TiWAl2 in I4/mmm by DFT-PBE => resistivity times mean free path, ρλ (in the basal plane) 15.75 10⁻¹⁶ Ω m², resistivity times mean free path, ρλ (along c) 8.819 10⁻¹⁶ Ω m²
hexagonal Ba-Li compound BaLi₂ in P6/mmm by DFT-PBE => resistivity times mean free path, ρλ (in the basal plane) 18.43 10⁻¹⁶ Ω m², resistivity times mean free path, ρλ (along c) 30.56 10⁻¹⁶ Ω m²
hcp Cd by DFT-PBEsol => resistivity times mean free path, ρλ (in the basal plane) 12.48 10⁻¹⁶ Ω m², resistivity times mean free path, ρλ (along c) 10.56 10⁻¹⁶ Ω m²
1T-TaS₂, at a pressure of 2 GPa by PBE+D3(BJ) => resistivity times mean free path, ρλ (in the basal plane) 9.695 10⁻¹⁶ Ω m², resistivity times mean free path, ρλ (along c) 27.98 10⁻¹⁶ Ω m²
AlCu in R-3m by revPBE => resistivity times mean free path, ρλ (in the basal plane) 6.962 10⁻¹⁶ Ω m², resistivity times mean free path, ρλ (along c) 10.32 10⁻¹⁶ Ω m²
trigonal Mo-Ni compound Mo₂Ni in P3̄m1 by DFT-PBEsol => resistivity times mean free path, ρλ (in the basal plane) 4.759 10⁻¹⁶ Ω m², resistivity times mean free path, ρλ (along c) 12.75 10⁻¹⁶ Ω m²
hexagonal Ag-Al compound AgAl in P6̄m2 by DFT-PBEsol => resistivity times mean free path, ρλ (in the basal plane) 12.79 10⁻¹⁶ Ω m², resistivity times mean free path, ρλ (along c) 11.86 10⁻¹⁶ Ω m²
WSiC2 in R3m by DFT-PBEsol => resistivity times mean free path, ρλ (in the basal plane) 13.23 10⁻¹⁶ Ω m², resistivity times mean free path, ρλ (along c) 23.15 10⁻¹⁶ Ω m²
tetragonal Zr-Ag compound Zr₂Ag in I4/mmm by DFT-PBEsol => resistivity times mean free path, ρλ (in the basal plane) 15.05 10⁻¹⁶ Ω m², resistivity times mean free path, ρλ (along c) 12.62 10⁻¹⁶ Ω m²
CdI2-type TiTe₂, at a pressure of 1 GPa by PBE+D3(BJ) => resistivity times mean free path, ρλ (in the basal plane) 15.24 10⁻¹⁶ Ω m², resistivity times mean free path, ρλ (along c) 44.52 10⁻¹⁶ Ω m²
hexagonal close-packed Zn by DFT-PBEsol => resistivity times mean free path, ρλ (in the basal plane) 9.901 10⁻¹⁶ Ω m², resistivity times mean free path, ρλ (along c) 6.842 10⁻¹⁶ Ω m²
VZrC2 in R-3m by DFT-PBE => resistivity times mean free path, ρλ (in the basal plane) 13.06 10⁻¹⁶ Ω m², resistivity times mean free path, ρλ (along c) 8.810 10⁻¹⁶ Ω m²
V2CuAl in P3m1 by DFT-PBE => resistivity times mean free path, ρλ (in the basal plane) 9.551 10⁻¹⁶ Ω m², resistivity times mean free path, ρλ (along c) 11.80 10⁻¹⁶ Ω m²
hexagonal close-packed Na by DFT-PBE => resistivity times mean free path, ρλ (in the basal plane) 14.19 10⁻¹⁶ Ω m², resistivity times mean free path, ρλ (along c) 14.22 10⁻¹⁶ Ω m²
LiPd in P-6m2 by DFT-PBE => resistivity times mean free path, ρλ (in the basal plane) 9.371 10⁻¹⁶ Ω m², resistivity times mean free path, ρλ (along c) 34.31 10⁻¹⁶ Ω m²
RuIrCuNi in P4mm by DFT-PBEsol => resistivity times mean free path, ρλ (in the basal plane) 6.898 10⁻¹⁶ Ω m², resistivity times mean free path, ρλ (along c) 15.21 10⁻¹⁶ Ω m²